Computed values

Calculations on Zr2AuAs4 (space group P-4m2) (on the lattice of Zr2CuAs4) with HSE yield a lowest zone-centre optic mode frequency (negative when imaginary) of 61.53 cm⁻¹.
With HSE12s, we obtain for B4N2AsP (space group Pm) (remark: without LO-TO splitting) a highest-frequency Γ mode without LO–TO splitting of 1064 cm⁻¹.